| Compound | Space group | System | Theory | Remark | Result |
|---|---|---|---|---|---|
| Al1 As2 Ga4 Sb3 | Imm2 | - | r2SCAN | without LO-TO splitting | ω_max(Γ) 327 cm-1 |
| Hf2 N4 V1 Zr1 | Pmmm | - | PBEsol | - | incompressibility 269 GPa |
| PdSi2 | Fm-3m | - | HSEsol | - | density of electronic states g(E) within roughly 0.4 eV on either side of the Fermi level 0.225 states/eV per atom |
| Co1 Si1 Ta4 | I422 | +1.6% uniaxial strain along [110], other dimensions held | HSE06 | - | density of electronic states g(E) within roughly 0.2 eV on either side of the Fermi level 0.728 states/eV per atom; total energy per atom referenced to zero strain 5.040 meV atom⁻¹; uniaxial stress σ (positive in tension) 6.198 GPa |
| Br2 Cl4 K2 Mn1 | I4/mmm | -1.2% biaxial strain in the (001) plane | r2SCAN | - | largest on-site spin moment 3.058 Bohr magnetons; total energy per atom referenced to zero strain 0.627 meV atom⁻¹; direction-averaged in-plane stress σip (positive for tension) -0.317 GPa |
| Pd1 Se5 | P2/m | - | SCAN | - | density of electronic states g(E) within roughly 0.4 eV on either side of the Fermi level 0.335 states/eV per atom |
| C3 Cr1 Si1 Ti1 | P3m1 | - | PBEsol | - | magnetic moment 0.3 Bohr magnetons per atom |
| Hf2 N2 S1 | P3̄m1 | +0.75% uniaxial strain along [0001] | PET-MAD-S 1.6 (machine-learned potential) | - | mean atomic volume 14 Å³/atom |
| K2 Li2 O4 Pt1 | C2/m | +0.5% uniaxial strain along [001] | HSE06 | without LO-TO splitting | ω_max(Γ) 713 cm-1 |
| B1 CdSe | - | +1.2% biaxial strain in the (110) plane | AM05 | - | density of electronic states g(E) within roughly 0.2 eV on either side of the Fermi level 0.304 states/eV per atom; avg. Fermi velocity vF 4.045 10⁵ m/s; total energy per atom referenced to zero strain 1.753 meV atom⁻¹; direction-averaged in-plane stress σip (positive for tension) 1.230 GPa |
| wurtzite MgSe | - | -0.75% biaxial strain in the (11-20) plane | PBEsol | - | total energy per atom referenced to zero strain 0.549 meV atom⁻¹; direction-averaged in-plane stress σip (positive for tension) -0.442 GPa |
| Ga1 Ti2 Zn3 | Pmm2 | - | MACE-MPA-0 (machine-learned potential) | - | isotropic shear modulus μ (Hill approximation) 76.61 GPa; E_Hill 186.7 GPa; Poisson's ratio (Hill) 0.218; polycrystalline longitudinal elastic wave velocity vl 5.680 km s⁻¹; polycrystalline shear wave velocity 3.410 km s⁻¹; θD from the mean sound velocity 453.5 K |
| C1 Hf2 N1 Zr1 | R3m | - | SCAN+rVV10 | - | density of electronic states g(E) within roughly 0.2 eV on either side of the Fermi level 0.622 states/eV per atom |
| Cu3Ni3Sn2 | Fmmm | - | LDA | doubtful: the cell and its end members may not have kept one structure | Ni₃Sn–Cu₃Sn mixing energy (Pm3̄m endmembers as reference) 6.995 meV atom⁻¹ |
| O1-NiO2 | P-3m1 | +1.5% uniaxial strain along [1-100], other dimensions held | r2SCAN+D3(BJ) | - | computed band gap 1.1 eV |
| Al1 In2 N3 | P3̄m1 | at 9 GPa | PBEsol | - | mean atomic volume 11 Å³/atom |
| TaRhAuMn | I-4m2 | - | r2SCAN | - | mean atomic volume 15 Å³/atom |
| Au2 Cd1 S3 Se1 Sn1 | Cm | - | WC | - | computed band gap 0.2 eV |
| Hf1 S2 Te2 Zr1 | Cm | - | HSE06+D3(BJ) | doubtful: the gap is so narrow that the bands may be crossed or inverted | computed smallest direct gap 0.553 eV |
| Mg5HgO6 | P-3m1 | - | PET-OMAD-S (machine-learned potential) | doubtful: the cell is unstable against strain in DFT | C11 283.0 GPa; C12 79.79 GPa; C13 74.53 GPa; C33 323.6 GPa; C44 -745.3 GPa |
| MgGa2O4 | Cmcm | - | optB88-vdW | - | electron effective mass m* 0.27 mₑ |
| Al3 Rh1 | Pm3̄n | - | PBEsol | - | minimum optical phonon frequency ω_min at the Γ point (imaginary modes negative) 124.5 cm-1; λe-ph 0.136; mean free path le of conduction electrons at 300 K 19.34 nm |
| Al1 Cd1 Ga1 Se3 Te1 | P1 | +3% biaxial strain in the (100) plane, other dimensions held | PBEsol | - | total energy per atom referenced to zero strain 12.30 meV atom⁻¹; direction-averaged in-plane stress σip (positive for tension) 2.272 GPa |
| TiHfZr2 | Cmmm | - | r2SCAN | - | formation energy from the elements 0.1 eV per atom |